DFT results

[DFT (r2SCAN)] InGaZnO₄ (amorphous, low density, 5.24 g/cm³), Zn atom (with a share of the trapped electrons; neighbours O at 1.95 and 2.27 Å; H at 1.75 Å; nearest metal Ga at 2.32 Å; 1.75 Å from the defect) at an O vacancy holding one H (charge -1; as H on metal; the missing O was bonded to 1 In and 2 Zn; nearest metals Zn at 1.9 Å, In at 2.4 Å, Zn at 2.8 Å, Ga at 3.2 Å and Ga at 3.4 Å) (remark: not checked against measurements; a learned potential made the glass; metals trap two of the electrons, and in HSE06 such forms are almost never as stable as charge +1; without the cell's charged background, about 0.2 eV higher per unit of positive charge; with the core hole its sign may differ): initial-state chemical shift of the Zn 1s binding energy from its mean in the defect-free film = 1.13 eV, Zn 1s binding energy shift without final-state effects, relative to the same atom in the absence of the defect = 1.07 eV